Computed values

crystal	space group	functional	result	experiment
beta-LiAl	#227	PBEsol	density of states within about 0.2 eV of the Fermi level 0.175 states/eV per atom; mean Fermi velocity 5.648 10⁵ m/s	-
Sn₂PF	#31	rev-vdW-DF2	hole mass (harmonic mean over directions) 0.500 m_e	-
PbGeSi₄	#44	PET-MAD-S 1.6 (machine-learned potential)	volume 23.7 Å³ per atom	-
AlN	#187	rev-vdW-DF2	formation energy -1.12 eV per atom	AlN (hexagonal, P63mc): formation enthalpy -318 kJ/mol (298 K)